Calculated properties

Calculations on the reaction cyclo[C(C(CH2)(CH3))CHCHC(CH3)(O)CHCH]* → cyclo[C(C(CH)(CH3))CHCHC(CH3)(O)CHCH]* + H* on Ru(10-11) with RPBE//rev-vdW-DF2 (remark: not checked against measurements) yield a ΔE_rxn (species adsorbed separately) of 0.02 eV.

Calculations on the decomposition of surface-bound Si₂H₆ to surface-bound SiH₃SiH₂ and H on Mo(110) with 1.7 coadsorbed (CH₃)₃CN per nm² (1.75 nm² cell) with RPBE//rev-vdW-DF2 (remark: not checked against measurements; an adsorbed state may be short-lived; only a state on top of the layer, and a chemisorbed one may have been missed; it may split as it lands) yield a ΔE_rxn (species adsorbed separately) of -2.55 eV.